transition-state theory on r²SCAN+rVV10 (no better than guessing on published processes) predicts that the initial uptake of MoO2Cl2 after the inhibitor butylphosphonic acid (100 Pa; a full layer wherever it stays) on bare Mo(110) as against amorphous Ta2O5 with 4.7 × 10¹⁴ OH/cm² (under 10 Pa of precursor) (remark: this method missed its lab check on sticking probabilities; first steps on ideal surfaces, not a film's selectivity; one patch of a glass that a learned potential made; the slab has a lower form; this approach missed its lab check on selectivity) has a log10 of the uptake rate on Mo(110) over that on Ta2O5 (250 °C) of -13.8.